Within r2SCAN+rVV10, Bi2Te (P-3m1, No. 164) is found to have an a-axis plasma energy ħω_p of 1.08 eV, a plasma frequency for light polarized along b of 1.08 eV, a plasma frequency along the c axis of 0.52 eV and a largest principal value of the plasma frequency tensor of 1.08 eV.
Within r2SCAN+rVV10, the ZnCN2(11-20) surface (R-3m, No. 166) is found to have a surface energy of 0.7 J m-2.
Within r²SCAN, Ti2Tl2O7 (P21, No. 4) is found to have a formation energy of -2.1 eV/atom.
The (101) surface of Ca2Pd2Sn (C2/c) was studied in r²SCAN, where its work function φ equals 3.5 eV.